Calculated properties

According to r2SCAN, 3C-SiC:Pb (F-43m, [Pb] = 3.0×10²¹ cm⁻³, 6.25% of Si sites) (ordered neutral dopants, r2SCAN lattice parameters of the pristine host, site symmetry -43m) (remark: not checked against measurements) has a mean nearest-neighbour distance of lead of 2.143 Å, a displacement Δr of Pb relative to the host lattice site of 0.00 Å and an average nearest-neighbor distance of the replaced atom in the undoped crystal of 1.887 Å.